Computed values

One Kr atom in amorphous phase of Sc$_{2}$O$_{3}$ (at one cell's lowest site, centred 1.01 Å from the nearest atom of the undisturbed glass, closest contact Kr to Sc 2.71 Å, at rest) was studied in r2SCAN+rVV10 (remark: a learned potential made the glass; bonds of the glass change), where its ω$_{harm}$ of the guest (highest mode, fixed host) equals 170 cm⁻¹, its ω$_{harm}$ of the guest (2nd highest mode, fixed host) equals 120 cm⁻¹ and its 3rd highest harmonic frequency of the guest (host atoms fixed) equals 120 cm⁻¹.
One triplet O2 molecule in amorphous phase of GeO$_{2}$ (at one cell's bottleneck, in a ring of 8 Ge and 8 O atoms, centred 2.1 Å from the nearest atom of the undisturbed glass, closest contact O to O 2.54 Å, at the transition state) was studied in r2SCAN+rVV10 (remark: a learned potential made the glass; the search can miss sites where the gas takes an electron or reacts), where its ω$_{harm}$ of the guest (highest mode, fixed host) equals 1640 cm⁻¹, its ω$_{harm}$ of the guest (2nd highest mode, fixed host) equals 240 cm⁻¹, its 3rd highest harmonic frequency of the guest (host atoms fixed) equals 210 cm⁻¹, its guest harm. vib. freq. (4th highest, glass fixed) equals 190 cm⁻¹ and its guest harm. vib. freq. (5th highest, glass fixed) equals 130 cm⁻¹.
One H2O molecule in amorphous phase of As$_{2}$Se$_{3}$ (at one cell's lowest site, centred 3.11 Å from the nearest atom of the undisturbed glass, closest contact H to Se 2.57 Å, at rest) was studied in r2SCAN+rVV10 (remark: a learned potential made the glass), where its guest harm. vib. freq. (7th highest, glass fixed) equals 160 cm⁻¹, its guest harm. vib. freq. (8th highest, glass fixed) equals 120 cm⁻¹ and its guest harm. vib. freq. (9th highest, glass fixed) equals 60 cm⁻¹.
Within r2SCAN+rVV10, one Ar atom in amorphous phase of Na$_{2}$Si$_{2}$O$_{5}$ (at one cell's lowest site, centred 3.01 Å from the nearest atom of the undisturbed glass, closest contact Ar to Na 3.04 Å, at rest) (remark: a learned potential made the glass) is found to have an ω$_{harm}$ of the guest (highest mode, fixed host) of 80 cm⁻¹, an ω$_{harm}$ of the guest (2nd highest mode, fixed host) of 60 cm⁻¹ and a 3rd highest harmonic frequency of the guest (host atoms fixed) of 30 cm⁻¹.
Within r2SCAN+rVV10, one He atom in amorphous phase of La$_{2}$O$_{3}$ (at one cell's lowest site, centred 2.63 Å from the nearest atom of the undisturbed glass, closest contact He to O 2.67 Å, at rest) (remark: a learned potential made the glass; a structure isn't fully relaxed) is found to have an ω$_{harm}$ of the guest (highest mode, fixed host) of 230 cm⁻¹, an ω$_{harm}$ of the guest (2nd highest mode, fixed host) of 200 cm⁻¹ and a 3rd highest harmonic frequency of the guest (host atoms fixed) of 170 cm⁻¹.
One Ne atom in amorphous phase of Ta$_{2}$O$_{5}$ (at one cell's lowest site, centred 2.82 Å from the nearest atom of the undisturbed glass, closest contact Ne to O 2.83 Å, at rest) was studied in r2SCAN+rVV10 (remark: a learned potential made the glass), where its ω$_{harm}$ of the guest (highest mode, fixed host) equals 120 cm⁻¹, its ω$_{harm}$ of the guest (2nd highest mode, fixed host) equals 80 cm⁻¹ and its 3rd highest harmonic frequency of the guest (host atoms fixed) equals 50 cm⁻¹.
Within r2SCAN+rVV10, one triplet O2 molecule in amorphous phase of GeS$_{2}$ (at one cell's bottleneck, centred 2.51 Å from the nearest atom of the undisturbed glass, closest contact O to S 3.06 Å, at the transition state) (remark: a learned potential made the glass; the search can miss sites where the gas takes an electron or reacts) is found to have an ω$_{harm}$ of the guest (highest mode, fixed host) of 1610 cm⁻¹, an ω$_{harm}$ of the guest (2nd highest mode, fixed host) of 170 cm⁻¹, a 3rd highest harmonic frequency of the guest (host atoms fixed) of 140 cm⁻¹, a guest harm. vib. freq. (4th highest, glass fixed) of 100 cm⁻¹ and a guest harm. vib. freq. (5th highest, glass fixed) of 90 cm⁻¹.
Within r2SCAN+rVV10, one Ne atom in amorphous phase of Y$_{2}$Si$_{2}$O$_{7}$ (at one cell's bottleneck, in a ring of 2 Y, 3 Si and 5 O atoms, centred 1.22 Å from the nearest atom of the undisturbed glass, closest contact Ne to O 2.34 Å, at the transition state) (remark: a learned potential made the glass; bonds of the glass change) is found to have an ω$_{harm}$ of the guest (highest mode, fixed host) of 340 cm⁻¹ and an ω$_{harm}$ of the guest (2nd highest mode, fixed host) of 290 cm⁻¹.
One HCl molecule in amorphous phase of TiSi$_{2}$O$_{6}$ (at one cell's bottleneck, in a ring of 3 Ti, 4 Si and 7 O atoms, centred 2.14 Å from the nearest atom of the undisturbed glass, closest contact H to O 1.67 Å, at the transition state) was studied in r2SCAN+rVV10 (remark: a learned potential made the glass; for the intact gas, which may also react with the glass), where its ω$_{harm}$ of the guest (highest mode, fixed host) equals 2470 cm⁻¹, its ω$_{harm}$ of the guest (2nd highest mode, fixed host) equals 740 cm⁻¹, its 3rd highest harmonic frequency of the guest (host atoms fixed) equals 530 cm⁻¹, its guest harm. vib. freq. (4th highest, glass fixed) equals 240 cm⁻¹ and its guest harm. vib. freq. (5th highest, glass fixed) equals 200 cm⁻¹.
One Ar atom in Si-rich a-SiN:H with 13 at.% H (Si$_{52}$N$_{56}$H$_{16}$ model) (at one cell's lowest site, centred 2.47 Å from the nearest atom of the undisturbed glass, closest contact Ar to H 2.62 Å, at rest) was studied in r2SCAN+rVV10 (remark: the glass is a bond-switching model), where its ω$_{harm}$ of the guest (highest mode, fixed host) equals 160 cm⁻¹, its ω$_{harm}$ of the guest (2nd highest mode, fixed host) equals 100 cm⁻¹ and its 3rd highest harmonic frequency of the guest (host atoms fixed) equals 80 cm⁻¹.
One H2O molecule in amorphous phase of Nb$_{2}$O$_{5}$ (at one cell's lowest site, centred 2.54 Å from the nearest atom of the undisturbed glass, closest contact H to O 1.55 Å, at rest) was studied in r2SCAN+rVV10 (remark: a learned potential made the glass; for the intact gas, which may also react with the glass), where its guest harm. vib. freq. (7th highest, glass fixed) equals 380 cm⁻¹, its guest harm. vib. freq. (8th highest, glass fixed) equals 200 cm⁻¹ and its guest harm. vib. freq. (9th highest, glass fixed) equals 180 cm⁻¹.
One triplet O2 molecule in amorphous phase of HfAl$_{2}$O$_{5}$ (at one cell's lowest site, centred 0.89 Å from the nearest atom of the undisturbed glass, closest contact O to Hf 2.43 Å, at rest) was studied in r2SCAN+rVV10 (remark: a learned potential made the glass; bonds of the glass change; the search can miss sites where the gas takes an electron or reacts), where its ω$_{harm}$ of the guest (highest mode, fixed host) equals 1490 cm⁻¹, its ω$_{harm}$ of the guest (2nd highest mode, fixed host) equals 280 cm⁻¹, its 3rd highest harmonic frequency of the guest (host atoms fixed) equals 210 cm⁻¹, its guest harm. vib. freq. (4th highest, glass fixed) equals 180 cm⁻¹, its guest harm. vib. freq. (5th highest, glass fixed) equals 150 cm⁻¹ and its guest harm. vib. freq. (6th highest, glass fixed) equals 130 cm⁻¹.
One Ne atom in amorphous MgSiO3 (at one cell's bottleneck, in a ring of 3 Mg, 3 Si and 6 O atoms, centred 1.6 Å from the nearest atom of the undisturbed glass, closest contact Ne to Mg 2.13 Å, at the transition state) was studied in r2SCAN+rVV10 (remark: a learned potential made the glass), where its ω$_{harm}$ of the guest (highest mode, fixed host) equals 430 cm⁻¹ and its ω$_{harm}$ of the guest (2nd highest mode, fixed host) equals 260 cm⁻¹.
Within r2SCAN+rVV10, one H2 molecule in amorphous phase of SnO$_{2}$ (at one cell's bottleneck, in a ring of 4 Sn and 4 O atoms, centred 1.82 Å from the nearest atom of the undisturbed glass, closest contact H to O 1.87 Å, at the transition state) (remark: a learned potential made the glass; bonds of the glass change; for the intact gas, which may also react with the glass) is found to have an ω$_{harm}$ of the guest (highest mode, fixed host) of 4180 cm⁻¹, an ω$_{harm}$ of the guest (2nd highest mode, fixed host) of 1060 cm⁻¹, a 3rd highest harmonic frequency of the guest (host atoms fixed) of 990 cm⁻¹, a guest harm. vib. freq. (4th highest, glass fixed) of 930 cm⁻¹ and a guest harm. vib. freq. (5th highest, glass fixed) of 660 cm⁻¹.
One Kr atom in amorphous InGaZnO4 (at one cell's bottleneck, in a ring of 3 In, 3 Zn and 6 O atoms, centred 2.04 Å from the nearest atom of the undisturbed glass, closest contact Kr to O 2.64 Å, at the transition state) was studied in r2SCAN+rVV10 (remark: a learned potential made the glass; bonds of the glass change; a lower path may be missing), where its ω$_{harm}$ of the guest (highest mode, fixed host) equals 200 cm⁻¹ and its ω$_{harm}$ of the guest (2nd highest mode, fixed host) equals 160 cm⁻¹.